amorphous In-Ga-Zn-O (In:Ga:Zn = 1:1:2), random O atom, undefected by LAK with a full core hole on r2SCAN geometries (remark: such values missed their lab check; a learned potential made the glass) -> E<sub>centroid</sub> (O K-edge XAS, 528–548 eV, 1 eV broadening, calibrated to expt. ZnO peak, avg. of the 3 sites bonded to 3 In + 1 Zn) 538.41 eV, centre of gravity of the oxygen K-edge absorption spectrum over 528–548 eV, with 1 eV broadening and calibration to the measured peak of ZnO, averaged across the 7 sites with 1 In, 1 Ga and 1 Zn as bonded neighbours 538.51 eV, centre of gravity of the oxygen K-edge absorption spectrum over 528–548 eV, with 1 eV broadening and calibration to the measured peak of ZnO, averaged across the 6 sites with 1 In, 1 Ga and 2 Zn as bonded neighbours 538.52 eV, E<sub>centroid</sub> (O K-edge XAS, 528–548 eV, 1 eV broadening, calibrated to expt. ZnO peak, avg. of the 3 sites bonded to 1 In + 2 Zn) 538.34 eV, E<sub>centroid</sub> (O K-edge XAS, 528–548 eV, 1 eV broadening, calibrated to expt. ZnO peak, avg. of the 9 sites bonded to 1 In + 3 Zn) 538.55 eV, normalized first moment of the O K-edge absorption spectrum over 528–548 eV (1 eV broadening, calibrated to the measured ZnO peak, 3-site average for O bound to 4 Zn) 538.38 eV